Formula; Symmetry; Case; Functional; Computed E_gap [eV]
CsRbSn2O3; R-3m; +1.2% shear strain between [1-100] and [0001]; r2SCAN; 1.39